Relaxed structures from a DFT study of the aqueous cleavage of the Al-Sb bond of Al(OH)2(H2O)-SbH2 (a cluster model of AlSb) by H3PO4; 3 further explicit waters

They can include metastable forms and fragments. Learned potentials proposed many of the starting structures.

An intermediate (1 Al, 15 H, 10 O, 1 P and 1 Sb atoms, singlet), relaxed in B3LYP-D4 in a continuum of water:
28
pbc="F F F"
O -0.203 -0.531 -1.594
Al -0.26 0.888 -0.231
O -2.023 -2.501 0.595
O 3.683 0.455 -0.41
Sb -1.686 2.587 -1.937
O 0.706 -0.139 0.929
P 1.274 -1.576 1.026
O 0.611 -2.447 -0.043
O 0.83 -2.13 2.48
O 2.778 -1.592 1.046
O -0.28 2.268 1.206
O -1.927 0.135 0.514
O 1.409 1.639 -0.893
H -1.027 -0.694 -2.079
H -2.573 -2.88 -0.108
H 3.416 -0.343 0.129
H 4.088 0.098 -1.215
H -2.218 3.66 -0.692
H -3.167 1.703 -1.837
H -2.013 -0.871 0.544
H -0.265 1.939 2.121
H -1.084 -2.644 0.307
H -0.998 2.923 1.151
H -0.133 -2.202 2.587
H 0.072 -1.401 -1.154
H -2.73 0.469 0.079
H 2.295 1.169 -0.736
H 1.425 2.021 -1.784

An intermediate (1 Al, 15 H, 10 O, 1 P and 1 Sb atoms, singlet), relaxed in B3LYP-D4 in a continuum of water:
28
pbc="F F F"
O -0.91 0.674 -1.592
Al -0.093 0.716 0.185
O 0.644 2.494 -0.223
O -1.68 1.632 0.748
Sb -4.404 -0.085 -0.489
O 1.411 -0.023 -0.486
P 2.742 -0.59 0.086
O 3.911 0.024 -0.85
O 2.837 -2.079 -0.11
O 2.93 -0.077 1.507
O 0.64 0.905 1.955
O -0.899 -0.957 0.646
O 0.381 -3.133 0.006
H -1.862 0.425 -1.649
H 1.355 2.531 -0.884
H -2.572 1.214 0.467
H -1.764 1.868 1.687
H -3.635 -1.572 -0.027
H -3.576 -0.155 -2.016
H -1.855 -1.059 0.451
H 3.998 0.989 -0.773
H 0.167 0.444 2.666
H 1.605 0.537 1.94
H 0.035 3.226 -0.418
H -0.439 0.125 -2.241
H -0.43 -1.815 0.37
H 0.14 -3.451 -0.878
H 1.322 -2.806 -0.077

An intermediate (1 Al, 15 H, 10 O, 1 P and 1 Sb atoms, singlet), relaxed in B3LYP-D4 in a continuum of water:
28
pbc="F F F"
O 0.611 -2.11 -0.918
Al 0.725 -0.879 0.48
O 2.097 0.227 0.406
O 1.838 -2.195 1.427
Sb -1.191 -0.732 2.352
O -0.364 0.356 -0.749
P -1.533 0.095 -1.853
O -2.886 0.128 -0.995
O -1.261 -1.287 -2.383
O -1.61 1.242 -2.801
O -0.441 2.663 0.241
O 4.094 -0.871 1.767
O -1.963 3.708 -1.712
H 0.68 -3.06 -0.729
H 2.017 1.04 -0.11
H 1.447 -2.595 2.222
H 2.76 -1.874 1.662
H -2.371 -1.492 1.346
H -0.811 -2.243 3.092
H -0.391 1.323 -0.329
H -2.913 -0.531 -0.275
H -0.143 -1.936 -1.595
H -0.906 2.623 1.092
H -1.043 3.162 -0.377
H 4.831 -1.161 1.207
H 3.545 -0.27 1.197
H -1.923 2.835 -2.178
H -2.897 3.835 -1.488

An intermediate (1 Al, 15 H, 10 O, 1 P and 1 Sb atoms, singlet), relaxed in B3LYP-D4 in a continuum of water:
28
pbc="F F F"
O -0.313 -0.951 2.222
Al -0.66 -0.721 0.317
O 2.838 -0.85 -0.85
O -1.783 0.826 0.772
Sb -2.809 -2.421 0.256
O 0.9 0.442 0.383
P 1.15 1.805 1.37
O -0.015 2.696 0.925
O 0.948 1.232 2.765
O 2.52 2.301 1.03
O -0.727 -0.205 -1.568
O 0.604 -2.167 -0.099
O -0.43 2.395 -1.771
H -1.089 -1.129 2.778
H 3.691 -0.974 -0.403
H -1.25 1.689 0.853
H -0.613 0.79 -1.727
H -2.099 -3.519 -0.87
H -3.601 -1.578 -1.025
H -2.514 0.993 0.155
H 0.167 -0.134 2.607
H 3.048 -0.64 -1.774
H -1.532 -0.486 -2.034
H -0.22 2.618 -0.827
H 1.485 -1.915 -0.475
H 0.24 -2.882 -0.647
H 0.348 2.668 -2.281
H 1.719 0.115 -0.084

The products' complex (1 Al, 15 H, 10 O, 1 P and 1 Sb atoms, singlet), relaxed in B3LYP-D4 in a continuum of water:
28
pbc="F F F"
O -1.097 -0.554 2.449
Al -1.363 0.324 0.709
O -1.587 1.099 -1.1
O -2.852 1.182 1.199
Sb 1.371 0.282 -3.249
O 0.076 -0.555 0.021
P 1.217 -1.494 0.48
O 1.108 -2.809 -0.467
O 0.946 -2.008 1.882
O 2.562 -0.845 0.246
O -2.464 -1.237 0.078
O -0.185 1.765 1.276
O 2.257 1.804 0.337
H -0.322 -1.212 2.383
H -1.904 2.015 -1.165
H 1.694 -1.403 -3.183
H -2.988 1.288 2.149
H 1.691 0.329 -4.937
H 2.998 0.671 -2.872
H 0.757 1.829 0.912
H 1.322 -2.618 -1.396
H -2.019 -2.098 0.025
H -3.317 -1.386 0.518
H -0.822 1.018 -1.704
H -1.858 -1.033 2.813
H -0.556 2.66 1.324
H 2.449 0.822 0.294
H 2.887 2.162 0.979
